According to DFT (r2SCAN), a Mg₂Pd₃Sn₃(101̄1) slab (space group P6₃/mcm) (10.9 Å film) has a mean distance to the nearest neighbour of 2.677 Å, a distance between the film's outermost nuclei of 10.73 Å and a shortest distance between two atoms of 2.581 Å.
According to DFT (r2SCAN), a Ti₄SnN₂O(112̄0) slab (space group P6̄m2) (4.6 Å film) has a mean distance to the nearest neighbour of 2.109 Å, a distance between the film's outermost nuclei of 3.219 Å and a shortest distance between two atoms of 1.927 Å.
At the r2SCAN+rVV10 level, a sheet of W2O3I4 (space group C2/m) (1 layer) shows a mean distance to the nearest neighbour of 2.260 Å, a height between the outermost atoms of 5.448 Å, a lattice constant a of 7.492 Å and a lattice constant b of 15.01 Å.
According to DFT (r2SCAN), an Y₂CuO₄(110) slab (space group Cmce) (4.9 Å film) has a mean distance to the nearest neighbour of 1.963 Å, a distance between the film's outermost nuclei of 4.033 Å and a shortest distance between two atoms of 1.791 Å.
At the DFT (PBEsol) level, a Mn₃IrSi(001) slab (space group P2₁3) (12.5 Å film) (remark: doubtful) shows a mean distance to the nearest neighbour of 2.396 Å, a distance between the film's outermost nuclei of 11.66 Å and a shortest distance between two atoms of 2.291 Å.
At the DFT (r2SCAN) level, a CaNbRh₂(110) slab (space group P4/mmm) (4.4 Å film) shows a mean distance to the nearest neighbour of 2.639 Å, a distance between the film's outermost nuclei of 2.709 Å and a shortest distance between two atoms of 2.465 Å.
At the DFT (r2SCAN) level, a TaMo₁₀(100) slab (space group C2/m) (16.8 Å film) shows a mean distance to the nearest neighbour of 2.643 Å and a distance between the film's outermost nuclei of 15.98 Å.
At the hybrid DFT (HSE06) level, a CaTlSbCl₆(112̄0) slab (space group P312) (7.0 Å film) shows a mean distance to the nearest neighbour of 2.576 Å, a distance between the film's outermost nuclei of 6.752 Å and a shortest distance between two atoms of 2.411 Å.